Simulation summary

Q: What does r2SCAN+rVV10 give for the etch step *HfF5 + *O + HF(g) + HF(g) → *HfF5-F + *O-H + HF(g) (HF splitting its H-F bond over HfF5 and O, with a second HF as the proton's relay) on a-HfO2 surface, F surface density 6.7 nm⁻² (at a site where one Hf atom starts bonded to F at 1.89, F at 2.06, F at 2.09, F at 2.15, F at 2.16, O at 1.96 Å, 1.19 nm² cell) (remark: one patch of a glass that a learned potential made; one site of one small amorphous model; the surface is metastable, as it has a lower form)?
A: The ZPE correction to the activation energy from the adsorbed state is -0.06 eV, the zero-point energy correction to the transition-state energy, relative to the separated reactants is 0.12 eV, the ΔZPE for co-adsorbing both reactant molecules prior to reaction is 0.17 eV and the ΔE_ZPE for the reaction, from isolated reactants to isolated products is 0.08 eV.

Q: What does PBE0-D3(BJ) give for gaseous TeCl(SH)?
A: The interatomic distance between the central tellurium atom and the chlorine atom of the ligand is 2.346 Å, the interatomic distance between the central tellurium atom and the sulfur atom of the ligand is 2.345 Å, the q_IAO of the central Te is 0.44 e and the central-atom Te charge from Bader charge analysis is 0.72 e.